DFT results

formula; case; theory; remark; energy of the molecule beside the bond before it reacts (relative to the free gas and the empty glass) [eV]
boron-doped amorphous silica (4 B per 15 Si, Si30B8O72 supercell); reaction B-O + NH3 → B-NH2 + H-O of one molecule with one B-O bond, single site picked for low TS energy, d(B–O) = 1.36 Å, attacked B coordination 3 O, leaving O coordination 1 B + 1 Si, ∠B–O–Si = 141°; rev-vdW-DF2 on r2SCAN+rVV10 geometries; "not checked against measurements; the glass is a bond-switching model"; -0.98
porous organosilicate glass (SiCOH) with two methyl groups to three Si (modelled as Si27C18O45H54); reaction Si-CH3 + HCl → Si-Cl + CH4 of one molecule with one Si-CH3 bond, at one 1.84 Å bond picked for a low transition state, with the attacked Si bonded to O at 1.61, O at 1.63, O at 1.63 and C at 1.84 Å, and the leaving C to 3 H and 1 Si at angles of 111°, 111° and 112° to the bond; r2SCAN on r2SCAN+rVV10 geometries; "not checked against measurements; the glass is a bond-switching model"; -0.26
organosilicate glass (SiCOH) with CH3/Si = 1/3 (Si30C10O55H30 model); reaction Si-O + H2 → Si-H + H-O of one molecule with one Si-O bond, for one representative 1.61 Å Si–O bond, attacked Si coordinated by 4 O, leaving O by 2 Si, Si–O–Si angle 142°; r2SCAN on r2SCAN+rVV10 geometries; "not checked against measurements; the glass is a bond-switching model"; -0.03
a-Ta3N5; reaction Ta-N + H2O → Ta-OH + H-N of one molecule with one Ta-N bond, at one representative 2.09 Å Ta–N bond, attacked Ta coordinated by 5 N, leaving N by 4 Ta at 97°, 99° and 148° to that bond; PBE0-D3(BJ) on r2SCAN+rVV10 geometries; "not checked against measurements; a learned potential made the glass; other bonds change too; the search is unsure in glasses with a metal"; -0.60